Calculated properties

Within ωB97M-V/SMD//B3LYP-D4, the transition state in the aqueous cleavage of the Sn-O bond of Sn(CH3)(OH)2-OSn(OH)2CH3 (a cluster model of a tin-oxo resist) by water (3 further explicit waters, in pure water, hydrolysis; at this point: Sn-O breaks) is found to have a Wiberg bond index (WBI) for the Sn-O bond to the departing group of 0.06.
the second transition state in the aqueous cleavage of the Sn-O bond of Sn(OH)3-OIn(OH)2(H2O) (a cluster model of an oxide of In, Ga, Zn or Sn, such as IGZO or ITO) by H3PO4 (3 further explicit waters, etchant at 1 mol/L, a path on which the metal first binds the new group; at this point: H transfer) was studied in ωB97M-V/SMD//B3LYP-D4, where its Wiberg bond index (WBI) for the Sn-O bond to the departing group equals 0.24, its IAO charge on the central Sn atom equals 1.94 e and its intrinsic atomic orbital (IAO) charge of the departing oxygen equals -0.74 e.